Computed values

monoclinic AgBiSn₂Te₄ in P2/m
functional: r²SCAN+rVV10
electronic density of states N(EF) with SO coupling: 0.19 per eV per atom

Y3Rh8Sb4 in Fm-3m
functional: r2SCAN
electronic density of states N(EF) with SO coupling: 0.59 per eV per atom

monoclinic MnPd₄Sb in C2/m
functional: r2SCAN
electronic density of states N(EF) with SO coupling: 0.38 per eV per atom

orthorhombic Sc₆IrGa₂ in Immm
functional: r2SCAN
electronic density of states N(EF) with SO coupling: 0.50 per eV per atom